| compound | case | theory | surface energy γ [J/m2] |
|---|---|---|---|
| fcc nickel hydride | (110) face, 21.1-Å-thick slab | GGA-PBE | 1.57 |